Simulation summary

crystal; symmetry; method; calculated band gap [eV]
Ti3TaO2; P-6m2; DFT-r2SCAN; 0.0